First-principles data

| Formula | System | Theory | Remark | Segregation energy relative to the equivalent site in bulk NiSi (negative if bound), most stable site [eV] |
|---|---|---|---|---|
| Ti substituting for Si at the (011) twin boundary in MnP-type NiSi | 1.51 solute atoms per nm² | RPBE | not checked against measurements; the solute's site lies off the boundary plane | 0.05 |